crystal & case & functional & remark & ¹⁷O quadrupole coupling C_Q (eQV_zz/h) [MHz] \\
\hline
amorphous InGaZnO4 (cooled at 3 K/ps) & O atom (bonded to 1 In and 2 Ga; 2.92 Å from the defect) at an O vacancy holding two H (charge 0; as two H on metals; the missing O was bonded to 2 In and 1 Ga; nearest metals Ga at 1.9 Å, In at 2.0 Å, In at 2.5 Å, Zn at 3.1 Å and Ga at 3.4 Å) & LAK on r²SCAN geometries & such values missed their lab check; a learned potential made the glass & 5.99 \\